compound	symmetry	system	method	remark	result
In$_8$Co	P31m	-	r2SCAN+rVV10	-	density of electronic states g(E) within roughly 0.4 eV on either side of the Fermi level 0.454 states/eV per atom
AlPtNb$_6$	Pm$\bar{3}$	substitutional silicon impurity at the aluminum site, 1 in 4	r2SCAN+SOC	-	density of electronic states g(E) within roughly 0.4 eV on either side of the Fermi level 1.082 states/eV per atom
rhombohedral elemental antimony	-	-	DFT (r2SCAN)	doubtful	density of electronic states g(E) within roughly 0.4 eV on either side of the Fermi level 0.170 states/eV per atom
GaPt$_5$P	P4/mmm	substitutional cadmium impurity at the gallium site, 1 in 4	r2SCAN+SOC	-	density of electronic states g(E) within roughly 0.4 eV on either side of the Fermi level 0.250 states/eV per atom
6R-tantalum(IV) selenide	-	substitutional nitrogen impurity at the selenium site (site 3 of 4), 1 in 16	HISS	-	density of electronic states g(E) within roughly 0.4 eV on either side of the Fermi level 0.433 states/eV per atom
SrSc2In3	P4/mmm	neutral Sc-on-Sr antisite, 24-atom cell	HISS	-	density of electronic states g(E) within roughly 0.4 eV on either side of the Fermi level 0.506 states/eV per atom
Pd$_6$Rh$_2$Mn	C2/m	-	mBEEF	not the ground state	density of electronic states g(E) within roughly 0.4 eV on either side of the Fermi level 1.217 states/eV per atom; spin polarization ratio near the Fermi energy 10.53 %; highest spin magnetic moment among all atomic sites 4.142 μ_B
Tl$_2$CuAgCl$_6$	I4/mmm	substitutional gallium impurity at the thallium site, 1 in 8	hybrid DFT (HSE06)	-	density of electronic states g(E) within roughly 0.4 eV on either side of the Fermi level 0.205 states/eV per atom
Sc$_8$P$_3$Te$_3$S	R$\bar{3}$m	neutral antisite tellurium on the scandium sublattice (5-fold site), 30-atom cell	hybrid DFT (HSE06)	-	density of electronic states g(E) within roughly 0.4 eV on either side of the Fermi level 0.345 states/eV per atom
A15 Ta3Au	Pm-3n	Y substituting for Au, 1 in 8	rev-vdW-DF2	-	density of electronic states g(E) within roughly 0.4 eV on either side of the Fermi level 1.062 states/eV per atom
Ir$_3$Ru	P4/mmm	neutral missing iridium atom (next to 12 Ir), 32-atom cell	AM05	-	density of electronic states g(E) within roughly 0.4 eV on either side of the Fermi level 0.948 states/eV per atom
Cu$_2$VZrGe$_4$	P4mm	substitutional indium impurity at the germanium site (next to 4 Cu and 4 V), 1 in 16	DFT (r2SCAN)	-	density of electronic states g(E) within roughly 0.4 eV on either side of the Fermi level 0.332 states/eV per atom
Fe$_3$MgO$_5$	Cmcm	-	DFT-PBEsol	not the ground state	density of electronic states g(E) within roughly 0.4 eV on either side of the Fermi level 0.614 states/eV per atom; spin polarization ratio near the Fermi energy -79.08 %; highest spin magnetic moment among all atomic sites 3.654 μ_B
Ni$_3$Si$_4$	R$\bar{3}$m	substitutional germanium impurity at the silicon site (6-fold site), 1 in 16	DFT (r2SCAN)	-	density of electronic states g(E) within roughly 0.4 eV on either side of the Fermi level 0.300 states/eV per atom
La$_4$Ba$_2$Sb$_3$O$_2$	I4/mmm	neutral missing oxygen atom, 33-atom cell	DFT-PBEsol	-	density of electronic states g(E) within roughly 0.4 eV on either side of the Fermi level 0.551 states/eV per atom
PbFCl-type EuOCl	P4/nmm	-	DFT (r2SCAN)	-	density of electronic states g(E) within roughly 0.4 eV on either side of the Fermi level 0.588 states/eV per atom; spin polarization ratio near the Fermi energy 99.86 %; highest spin magnetic moment among all atomic sites 5.912 μ_B